Calculated properties

Ni$_{5}$V$_{4}$ (I4/mmm); r2SCAN meta-GGA; mass per unit volume 7.937 g/cm³; nearest-neighbor distance averaged over all atoms 2.468 Å; lattice parameter a 7.913 Å; lattice constant c 3.322 Å; average distance between Ni and its 12 nearest neighbours 2.530 Å